Simulation summary

formula; space group; case; measured; theory; remark; result
WNbSSe3; -; sheet; -; GGA-PBEsol; -; density of states within about 0.2 eV of the Fermi level 0.643 states/eV per atom
cubic Ce1 P12 Ru4; Im-3, #204; 8 GPa; Ce1 P12 Ru4 (filled skutterudite, Im-3) at ambient pressure: optical gap = 0.2 eV (optical); DFT-LDA; doubtful: the gap is so narrow that the bands may be crossed or inverted; theoretical band gap 0.13 eV
BiVBr6; -; sheet; -; r²SCAN; -; magnetic moment 0.25 μB/atom
tetragonal Cd1 O2 Sn1; P4mm, #99; -; -; optB88-vdW; -; theoretical band gap 0.56 eV
cubic Fe1 O6 Pb2 Ta1; Fm-3m, #225; -; -; HSE03; not the ground state; theoretical band gap 2.51 eV
GaAlP2; Pmc21; +2.4% uniaxial strain along [001]; -; r²SCAN; -; "mean electronic relative permittivity 8.342; long-wavelength refractive index (mean over directions) 2.888"
Ba2ZrOsO6; Fm-3m; at 1.5 GPa; -; LAK; -; magnetic moment 0.20 μB/atom
hexagonal Se1 Te2 V3; P-6m2, #187; -; -; WC; -; magnetic moment 0.88 μB/atom
orthorhombic As2 Cl2 Na3 V1; Fmm2, #42; 2 GPa; -; GGA-PBE; -; volume 23.1 Å³/atom
hexagonal Ba1 O18 W6; P6mm, #183; -1.5% isotropic strain within the (0001) plane; -; PET-MAD-S 1.6 (machine-learned potential); -; "energy relative to the unstrained cell 8.867 meV/atom; mean in-plane stress, positive in tension -6.847 GPa"
CuZnO2; P3m1; -; -; optB86b-vdW; -; density of states within about 0.4 eV of the Fermi level 0.649 states/eV per atom
Ba2BiNbO6; I4/m; -; -; r²SCAN; -; "density 7.084 g/cm³; mean distance to the nearest neighbour 2.188 Å; lattice constant a 6.028 Å; lattice constant c 8.677 Å; mean distance from the Ba site to its 8 nearest neighbours 2.898 Å"